Crystal & Space group & Case & Method & Relative weight of the Wigner coherence term in κ_lat at room temperature (BTE with an ML interatomic potential) [%] & Four-phonon scattering rate normalized to the total rate for heat-carrying phonons at room temperature (BTE with MLP force constants) [%] & Mean free path above which phonons carry half of the heat at room temperature (Boltzmann transport, machine-learned potential) [nm] & aa component of the lattice thermal conductivity tensor at room temperature (phonon Boltzmann equation, ML interatomic potential) [W m-1 K-1] & κL along b at room temperature (BTE, MLIP) [W m-1 K-1] & Lattice thermal conductivity κL in the c direction at room temperature from the phonon BTE with a machine learning interatomic potential [W m-1 K-1] & expt. \\
\hline
LiAlW4Si7N16 & R3m & temperature: 300 & Boltzmann equation in PET-MAD, on a structure that the potential relaxed and DFT didn't & 1.29 & 1.7 & 243.4 & 128.80 & 128.80 & 3.42 & - \\
CuAu2O4 & I4_1/a & temperature: 300 & Boltzmann equation in PET-MAD, on a structure that the potential relaxed and DFT didn't & 1.09 & 4.3 & 80.2 & 20.97 & 20.97 & 18.89 & - \\
Mg2VO3 & P-3m1 & temperature: 300 & Boltzmann equation in PET-OMat, on a structure that the potential relaxed and DFT didn't & 1.70 & 11.1 & 17.9 & 21.86 & 21.86 & 17.54 & - \\
cristobalite-type BAsO4 & - & temperature: 300 & Boltzmann equation in PET-MAD, on a structure that the potential relaxed and DFT didn't & 0.22 & 9.9 & 74.6 & 43.52 & 43.52 & 36.27 & - \\
Ag2ZnGeSe4 & I-4 & temperature: 300 & Boltzmann equation in PET-MAD, on a structure that the potential relaxed and DFT didn't & 21.45 & 28.4 & 8.0 & 0.64 & 0.64 & 0.54 & - \\
Ag2CdSnTe4 & I-42m & temperature: 300 & Boltzmann equation in PET-MAD, on a structure that the potential relaxed and DFT didn't & 7.67 & 32.5 & 53.1 & 1.21 & 1.21 & 1.08 & - \\
GeTeS & I4_1/acd & temperature: 300 & Boltzmann equation in PET-MAD, on a structure that the potential relaxed and DFT didn't & 25.61 & 15.5 & 6.6 & 0.43 & 0.43 & 0.49 & - \\
BaSrPbW3Si3N12 & P63 & temperature: 300 & Boltzmann equation in PET-MAD, on a structure that the potential relaxed and DFT didn't & 17.76 & 4.1 & 38.2 & 2.15 & 2.15 & 2.32 & - \\
ordered Ga0.5Al0.5As0.5P0.5 & P3m1 & temperature: 300 & Boltzmann equation in PET-MAD, on a structure that the potential relaxed and DFT didn't & 1.01 & 7.4 & 117.6 & 36.03 & 36.03 & 16.05 & - \\
AlSb & F-43m & temperature: 300, grain: 20 & Boltzmann equation in PET-MAD, on a structure that the potential relaxed and DFT didn't & 1.04 & 24.4 & 315.7 & 45.66 & 45.66 & 45.66 & thermal conductivity 60 W/(m K) (298 K, undoped) \\
Ga5O3(BO3)3 & R-3c & temperature: 300 & Boltzmann equation in PET-MAD, on a structure that the potential relaxed and DFT didn't & 14.10 & 11.1 & 27.5 & 5.00 & 5.00 & 4.14 & - \\
SnS2 & P-3m1 & temperature: 300 & Boltzmann equation in PET-MAD, on a structure that the potential relaxed and DFT didn't & 1.00 & 4.0 & 48.6 & 14.88 & 14.88 & 0.41 & - \\
CaZr2Ge2B2O12 & R-3 & temperature: 300 & Boltzmann equation in PET-MAD, on a structure that the potential relaxed and DFT didn't & 5.72 & 3.6 & 34.1 & 9.62 & 9.62 & 4.44 & - \\
BaBi2O6 & P-31m & temperature: 300 & Boltzmann equation in PET-MAD, on a structure that the potential relaxed and DFT didn't & 3.84 & 5.7 & 24.3 & 5.19 & 5.19 & 2.54 & - \\
KGa4AlSnP6 & P3m1 & temperature: 300 & Boltzmann equation in PET-MAD, on a structure that the potential relaxed and DFT didn't & 0.87 & 9.2 & 61.4 & 17.88 & 17.88 & 3.46 & - \\
Ba3Al6Si2O16 & C2 & temperature: 300 & Boltzmann equation in PET-MAD, on a structure that the potential relaxed and DFT didn't & 47.43 & 14.9 & 1.5 & 2.10 & 1.21 & 1.35 & - \\